Simulation summary

Crystal & Symmetry & System & Theory & Result \\
\hline
orthorhombic NiSi & Pnma & Ge-O pair (Ge on Si's site and O off-centre on a vacant Ni site), MnP-type, 96-site supercell, pair separation 4.56 Å, lattice-site separation 3.48 Å, no common host neighbors, O coordinated by 3 Si & r2SCAN & change in the relaxation volume on pairing -0.1 Å³; largest displacement of a host atom 0.32 Å; Bader charge of Ge 0.24 e; shortest Ge-Ni distance 2.33 Å; displacement of Ge off the lattice site 0.06 Å; Bader charge of O -1.73 e \\
hexagonal Ru & P6$_3$/mmc & W-C pair (W on Ru's site and interstitial C), 96-site cell, d$_{pair}$ = 3.60 Å, 2 host neighbors in common, CN(C–Ru) = 6 & r2SCAN & change in the relaxation volume on pairing 0.0 Å³; largest displacement of a host atom 0.12 Å; Bader charge of W 0.88 e; shortest W-Ru distance 2.63 Å; displacement of W off the lattice site 0.03 Å; Bader charge of C -0.84 e \\
cubic Mo & Im$\bar{3}$m & H-P pair (interstitial H and P on Mo's site), 108-site cell, d$_{pair}$ = 2.91 Å, 2 host neighbors in common, CN(H–Mo) = 4 & r2SCAN & change in the relaxation volume on pairing 0.2 Å³; largest displacement of a host atom 0.09 Å; Bader charge of H -0.53 e; shortest H-Mo distance 1.83 Å; Bader charge of P -1.00 e; shortest P-Mo distance 2.66 Å \\
cubic Co & Fm$\bar{3}$m & Ti-O pair (Ti on Co's site and interstitial O), 108-site cell, d$_{pair}$ = 1.89 Å, 4 host neighbors in common, CN(O–Co) = 5 & r2SCAN & change in the relaxation volume on pairing -0.6 Å³; largest displacement of a host atom 0.19 Å; Bader charge of Ti 1.41 e; shortest Ti-Co distance 2.48 Å; displacement of Ti off the lattice site 0.14 Å; Bader charge of O -1.20 e \\
cubic RuAl & Pm$\bar{3}$m & Mn-O pair (Mn on Al's site and interstitial O), CsCl prototype, 108-site cell, d = 3.38 Å, non-overlapping host neighbour shells, O neighbours: 2 Al + 2 Ru & r2SCAN & change in the relaxation volume on pairing 0.1 Å³; largest displacement of a host atom 0.32 Å; Bader charge of Mn 0.70 e; shortest Mn-Ru distance 2.55 Å; displacement of Mn off the lattice site 0.04 Å; Bader charge of O -1.42 e \\
cubic Cu & Fm$\bar{3}$m & Co-S pair (Co on Cu's site and S on Cu's site), supercell of 108 sites, pair distance 3.59 Å, ideal sites 3.57 Å apart, 4 shared host neighbours & r2SCAN & change in the relaxation volume on pairing 0.0 Å³; largest displacement of a host atom 0.04 Å; Bader charge of Co 0.19 e; shortest Co-Cu distance 2.52 Å; displacement of Co off the lattice site 0.03 Å; Bader charge of S -0.75 e \\